DFT results

ZnIn2Te4 [I-4], +0.8% biaxial strain in the (001) plane by PBE+D3 -> V/N 34.0 Å³ per atom
LuAlO3 [R-3c] by revPBE+D3(BJ) -> V/N 10.0 Å³ per atom
ordered SnS0.25Se1.75 [P3m1], on the lattice of Mo4SSe7 by optB88-vdW (remark: doubtful) -> density of states within about 0.4 eV of the Fermi energy 0.653 states/eV per atom
wurtzite HgTe [P63mc], +1.5% biaxial strain in the (11-20) plane by LDA -> cell length a 4.591 Å, c-axis lattice parameter 7.594 Å, mass density 7.985 g/cm3, mean nearest-neighbour distance 2.805 Å, shortest center-to-vertex distance in the Hg coordination polyhedron 2.805 Å, longest Hg bond length in the first coordination shell 2.819 Å; vs experimental value: unstrained HgTe (F-43m): density = 8.17 g/cm³